With r²SCAN+rVV10, we obtain for the point defect V_K^{×} in KNbS4 [C2/c, no. 15] (K-rich) a defect formation enthalpy ΔHf of 3.9 eV. With r2SCAN meta-GGA, we obtain for the (100) facet of Ti2GeSi [P21/m, no. 11] (terminated by TiSi over Ge) a work function φ of 4.1 eV. With r²SCAN with HSE06 band edges, we obtain for the point defect N_Si in Ca3SiO [Pnma, no. 62] an unpaired electron count at charge +1 of 0.00 and an unpaired electron count at charge 0 of 1. With r2SCAN meta-GGA, we obtain for the (B_Si–Ti_Hf) defect complex in zircon-type hafnium orthosilicate (remark: the host may rearrange around B_Si–Ti_Hf(+1)) a transition level ε(+/0) measured from the VBM of 0.04 eV. Calculations on the point defect F_O in ecandrewsite (zinc metatitanate) with r²SCAN with HSE06 band edges (remark: further charges may be stable) yield a transition level ε(+/0) measured from the VBM of 3.88 eV and a transition level ε(+/0) measured down from the CBM of 0.89 eV. Calculations on the point defect Cr_Mg in Mg6SeS5 [C2/m, no. 12] (site 4i at 0.26 0 0.75, in the growth that favours it most) with r²SCAN with HSE06 band edges yield a charge-state +2 formation energy (EF at the VB maximum) of -1.21 eV, a charge-state +1 formation energy (EF at the VB maximum) of -1.50 eV, a charge-state 0 formation energy (EF at the VB maximum) of 0.43 eV and a charge-state -1 formation energy (EF at the VB maximum) of 3.49 eV. Calculations on the point defect V_O in MgSn2O5 [Cmcm, no. 63] (site 8f at 0 0.05 0.12) with r²SCAN with HSE06 band edges (remark: further charges may be stable) yield a zero-phonon line (ZPL) for hole capture at q = +1 of 2.39 eV, a Franck-Condon shift dFC for capture of a hole by a center of charge +1 of 1.37 eV, an average vibrational quantum for hole capture by a center of charge +1 of 46 meV, a Huang–Rhys factor (lower bound) for hole capture in the +1 charge state of 30.1, a classical barrier ΔEb for non-radiative hole capture in the +1 charge state of 0.19 eV and a peak emission energy Eem for hole capture at charge +1 (if radiative) of 1.01 eV. Calculations on the (10-10) facet of LaAuIn [P-62m, no. 189] (terminated by La over Au) with r2SCAN meta-GGA yield a mean in-plane tensile surface stress of 0.9 N/m. With HSE06 hybrid DFT, we obtain for In on Hf's site next to Sc on Hf's site in monoclinic HfO2 [P21/c] (remark: the host may rearrange around In_Hf–Sc_Hf(+1)) a defect magnetic moment μ in the q = +1 state of 3 Bohr magnetons. With r2SCAN meta-GGA, we obtain for the (111) facet of cubic calcium difluoride (terminated by F over Ca) an energy of the lowest unoccupied surface state below the CBM of 0.28 eV and a mean in-plane tensile surface stress of 1.7 N/m. With r2SCAN meta-GGA, we obtain for NaCaAlF6 [P321] an Al–F nearest-neighbor distance of 1.81 angstrom, a Na–F nearest-neighbor distance of 2.18 angstrom and a Ca–F nearest-neighbor distance of 2.25 angstrom. Calculations on interstitial Be in RbZnBe3F9 [P-6c2] with r²SCAN with HSE06 band edges (remark: further charges may be stable) yield a transition level ε(2+/+) measured from the VBM of 5.66 eV, a transition level ε(2+/+) measured down from the CBM of 3.14 eV, a transition level ε(+/0) measured from the VBM of 8.61 eV and a transition level ε(+/0) measured down from the CBM of 0.20 eV. With r2SCAN meta-GGA, we obtain for the (01-11) surface of Rb2ZrF6 [P-3m1] (ending in 2 F over F) an outward displacement of the outermost F atoms relative to the slab centre of -0.08 angstrom. Calculations on a dilute Au dopant in Cr3PdN [P-4m2, no. 115] with r2SCAN meta-GGA (remark: it replaces Pd) yield a dissolution energy at saturation of -0.14 eV and a solute relaxation volume of 2.6 Å³ per solute atom. With r²SCAN with HSE06 band edges, we obtain for the point defect C_O in α-niobium(IV) oxide (site 16f at 0.01 0.37 0.99) (remark: further charges may be stable; The perfect crystal gains by a distortion that a defect or a carrier set off in another calculation, so it is probably unstable at 0 K, and these numbers are for the undistorted form) an emission FWHM at 300 K for hole capture in charge state -1 of 0.40 eV. With HSE06 hybrid DFT, we obtain for Sb on Te's site in BaGeTeO6 [P-6c2] (remark: further charges may be stable) a transition level ε(+/0) measured from the VBM of 0.48 eV, a transition level ε(+/0) measured down from the CBM of 4.47 eV, a transition level ε(0/-) measured from the VBM of 1.19 eV and a transition level ε(0/-) measured down from the CBM of 3.76 eV.